InCl, 2D sheet
functional: DFT-LDA
VBM depth below vacuum: 5.30 eV

HfTiS2Se2, sheet, +1.6% biaxial strain in its plane
functional: r2SCAN meta-GGA
VBM depth below vacuum: 6.07 eV

GeS, 2D sheet
functional: HSE06 hybrid DFT
VBM depth below vacuum: 5.52 eV

MgP2SnS6, 2D sheet
functional: r2SCAN meta-GGA
VBM depth below vacuum: 5.88 eV